Simulation summary

formula; symmetry; system; theory; remark; result
Al(CH₃)₃···Br pre-reaction complex for gas-phase abstraction leading to Al(CH₂)(CH₃)₂ + HBr; -; multiplicity = 2; ωB97X-D3(BJ); -; "entropy at 298 K and 1 bar relative to the separated reactants -99.3 J/(mol K); Al-Br distance (additional bond between the two reactants) 2.29 Å; Al-Br Mayer bond order (additional bond between the two reactants) 1.06; total Hirshfeld charge on the first reactant's atoms 0.25 e; net spin population on the first reactant's atoms 0.96"
α-aluminium oxide; -; Ru interstitial, charge +1, spin 1/2, about Ci symmetry, nucleus: Al with 6 O at 1.81 to 2.13 Å and 1 Ru at 2.24 Å, 2.24 Å from the atom with the most spin, mean of 2 alike; HSE06; the isotropic part lacks core polarization; "isotropic ²⁷Al hyperfine coupling a -14.2 MHz; axial ²⁷Al hyperfine coupling b (A∥ = a + 2b) 0.99 MHz"
TiN(100) (clean surface); -; "surface Ti atom (bonded to 5 N, and to F of the adsorbate; 0.2 Å above the adsorbate-free surface's top heavy atom; one of 3 alike) beside reacted SF4 (split into FS (on Ti) and 3 × F (on Ti)), adsorbed at a surface density of 0.86 × 10¹⁴ per cm²"; PBEsol ΔSCF on r²SCAN+rVV10 geometries; "its lab check passed, but had no case like this; its calibration, in a metal, may not carry over; other products may be lower"; core-level Ti 2p3/2 binding energy (from the Fermi level, calibrated to one measured line) 455.62 eV
Si2CN4; Aea2; La on C's site; r²SCAN with HSE06 band edges; "less sure for a partly filled d or f shell; the carriers may be the host's own; a charge may not be stable; the host's gap may be too narrow; this method missed its lab check"; "transition level above valence band (-1/-2) 4.54 eV; transition level below conduction band (-1/-2) 1.23 eV"